{"formula": "barium calcium mercury phosphide (BaCaHgP2)", "sg": "P1", "case": "P1 order with 64% unlike pairs", "xc": "vdW-DF-cx", "remark": "doubtful: it includes the strain energy of another functional's geometry", "relative energy E_rel (reference: Cmc21 ordering) [meV per atom]": 73.98}
{"formula": "sodium tin bromide", "sg": "P1", "xc": "DFT (LDA)", "remark": "doubtful: it includes the strain energy of another functional's geometry", "relative energy E_rel (reference: Cmc21 ordering) [meV per atom]": -3.969}